Calculated properties

compound; symmetry; system; functional; remark; result
Nb₂IrRh; P4/mmm, #123; -; r²SCAN; -; "average DOS within approximately ±0.2 eV of the Fermi level 0.754 states/eV per atom; Fermi velocity averaged over the Fermi surface 5.392 10⁵ m/s; free-carrier plasma energy averaged over all directions 7.123 eV; intraband plasma frequency ωp (E ∥ ab) 7.596 eV; ħω_p,c 6.068 eV; orientation-averaged ρλ product 6.531 10⁻¹⁶ Ω m²"
ZrNbAs; P4/nmm, #129; -; HSE; -; average DOS within approximately ±0.2 eV of the Fermi level 0.469 states/eV per atom
VFe2Al; Fm-3m; -; LDA; -; average DOS within approximately ±0.2 eV of the Fermi level 0.124 states/eV per atom
Ba2AuSb; P4/mmm; on the lattice of Sr2AuSb; GGA-PBEsol; -; "average DOS within approximately ±0.2 eV of the Fermi level 0.342 states/eV per atom; Fermi velocity averaged over the Fermi surface 5.075 10⁵ m/s; free-carrier plasma energy averaged over all directions 3.019 eV; intraband plasma frequency ωp (E ∥ ab) 2.335 eV; ħω_p,c 4.056 eV; orientation-averaged ρλ product 30.75 10⁻¹⁶ Ω m²"
distrontium copper trioxide; Immm, #71; -1.2% biaxial strain parallel to (001); LDA; -; average DOS within approximately ±0.2 eV of the Fermi level 0.121 states/eV per atom
Hf4CN3; Cmmm; -; r²SCAN; -; average DOS within approximately ±0.2 eV of the Fermi level 0.260 states/eV per atom
Zr₃IrAu₂Zn₃; P6̄2m, #189; keeping the Zr₃IrNi₂Zn₃ lattice; r²SCAN+rVV10; -; average DOS within approximately ±0.2 eV of the Fermi level 0.591 states/eV per atom
ZrMoPt₄; Pmmm, #47; -; r²SCAN; -; average DOS within approximately ±0.2 eV of the Fermi level 0.579 states/eV per atom
ZrTi4C5; I4/m; on the lattice of TaTi4C5; GGA-PBEsol; -; average DOS within approximately ±0.2 eV of the Fermi level 0.145 states/eV per atom
Ti₃C; Cmmm, #65; -; r²SCAN; -; "average DOS within approximately ±0.2 eV of the Fermi level 0.685 states/eV per atom; Fermi velocity averaged over the Fermi surface 2.874 10⁵ m/s; free-carrier plasma energy averaged over all directions 3.596 eV; orientation-averaged ρλ product 12.96 10⁻¹⁶ Ω m²"
In2AlP2As; P-3m1; -; LDA; -; average DOS within approximately ±0.2 eV of the Fermi level 0.445 states/eV per atom
SrRh₂As₂; I4/mmm, #139; -; HSE; -; average DOS within approximately ±0.2 eV of the Fermi level 0.358 states/eV per atom
W3TiN4; Pm; -; HSE; -; average DOS within approximately ±0.2 eV of the Fermi level 0.083 states/eV per atom
ZnZr₃Ti₂; P4/mmm, #123; keeping the MgZr₃Ti₂ lattice; r²SCAN+SOC; -; average DOS within approximately ±0.2 eV of the Fermi level 1.284 states/eV per atom
AuSbSn; F4̄3m, #216; -; LDA; doubtful; average DOS within approximately ±0.2 eV of the Fermi level 0.337 states/eV per atom
La₂Al₂Te; R3̄m, #166; -; HSE; -; "average DOS within approximately ±0.2 eV of the Fermi level 0.359 states/eV per atom; GH 42.49 GPa; Young's modulus (Voigt–Reuss–Hill average) 103.5 GPa; elastic constant C11 129.1 GPa; elastic constant C12 30.10 GPa; elastic constant C13 38.53 GPa"